Simulation summary

Q: What does r2SCAN with HSE06 band edges give for a Cu-for-Mg substitution in CsMgH3 [R-3m, rhombohedral] (6c site (0, 0, 0.38), in equilibrium with the host's decomposition products) (remark: further charges may be stable)?
A: The ΔE_f(q = +3) with the Fermi energy at the VBM is -1.10 eV, the ΔE_f(q = +2) with the Fermi energy at the VBM is -0.46 eV, the ΔE_f(q = +1) with the Fermi energy at the VBM is 0.24 eV, the ΔE_f(q = 0) with the Fermi energy at the VBM is 2.57 eV, the ΔE_f(q = -1) with the Fermi energy at the VBM is 4.91 eV and the ΔE_f(q = -2) with the Fermi energy at the VBM is 9.57 eV.

Task: estimate the r2SCAN+rVV10 result for the (0001) surface of Cr2SeS3 [P3m1] (ending in S over Cr, S and Se, from the bulk band edges).
Answer: ionization potential 6.09 eV

Task: estimate the r2SCAN with HSE06 band edges result for Ru on Si's site in 3C-SiC [F-43m].
Answer: PL band width W(300 K) for electron capture by the +1 state 0.35 eV

Task: estimate the HSE06 result for the (100) KLi2(OH)3 surface [P2_1/m, monoclinic] (H termination above O, from the bulk band edges).
Answer: E_vac − E_CBM -0.91 eV

Q: What does r2SCAN+rVV10 give for a random mixed crystal of ZrTeS [P-3m1, trigonal]?
A: The average Zr–Te nearest-neighbor distance is 2.91 Å and the average Zr–S nearest-neighbor distance is 2.57 Å.

Q: What does r²SCAN give for the (012) pyroxene-type BiGaO3 surface (2 O termination above BiGa, from the bulk band edges)?
A: The ionization potential is 6.49 eV.

Q: What does r2SCAN+U give for the (110) BaMo(PO4)2 surface [P-1, triclinic] (O termination above O)?
A: The theoretical E_g,surf is 1.74 eV.

Q: What does HSE06 give for the (010) surface of Ca2MnHfO6 [P21/c] (ending in O over O and Ca, from the bulk band edges)?
A: The E_vac − E_CBM is 3.89 eV.

Task: estimate the r2SCAN+rVV10 result for NaSbAt4 [C2/m, monoclinic].
Answer: shortest Sb–At distance 3.10 Å and shortest Na–At distance 3.20 Å

Q: What does r2SCAN with HSE06 band edges give for a missing Si atom in ZnSiAsP [Cc, monoclinic] (in the growth limit that most favours this defect) (remark: further charges may be stable)?
A: The ΔE_f(q = +2) with the Fermi energy at the VBM is 1.61 eV, the ΔE_f(q = +1) with the Fermi energy at the VBM is 1.86 eV, the ΔE_f(q = 0) with the Fermi energy at the VBM is 2.31 eV, the ΔE_f(q = -1) with the Fermi energy at the VBM is 4.05 eV, the ΔE_f(q = -2) with the Fermi energy at the VBM is 5.12 eV and the ΔE_f(q = -3) with the Fermi energy at the VBM is 6.50 eV.

Q: What does r²SCAN give for a dilute Cr impurity in Sc3Fe2Si3 [Cmcm, orthorhombic] (remark: it replaces Fe)?
A: The ΔH_sol at saturation is 0.32 eV, the ΔV is 5.5 Å³ per solute atom and the solute magnetic moment is 2.6 μB.

Task: estimate the r2SCAN+rVV10 result for the (010) SrAu2SnS4 surface [I222, orthorhombic] (AuS2 termination above SrSn).
Answer: surface energy σ 0.49 J/m²

Task: estimate the HSE06 result for a N-for-O substitution in scheelite-type strontium molybdate(VI) (remark: further charges may be stable).
Answer: charge-state transition level (+3/+2) referenced to the VBM 1.63 eV, charge-state transition level (+3/+2) under the CBM 3.62 eV, charge-state transition level (+2/+1) referenced to the VBM 1.78 eV, charge-state transition level (+2/+1) under the CBM 3.46 eV, charge-state transition level (+1/0) referenced to the VBM 1.98 eV and charge-state transition level (+1/0) under the CBM 3.27 eV

Q: What does HSE06 give for the (11-20) La3AgSiS7 surface [P6_3, hexagonal] (a half-occupied layer of Ag2Si2S2 termination above S, from the bulk band edges)?
A: The E_vac − E_CBM is 3.42 eV.

Q: What does HSE06 give for Ni on Zn's site in Zn3BeS4 [I-42m] (site 2a at 0 0 0)?
A: The charge-state transition level (0/-1) referenced to the VBM is 2.28 eV and the charge-state transition level (0/-1) under the CBM is 1.72 eV.

Q: What does HSE06 give for the (100) half-Heusler ScNiSb surface [F-43m, cubic] (ScSb termination above Ni, from the bulk band edges)?
A: The E_vac − E_CBM is 3.32 eV.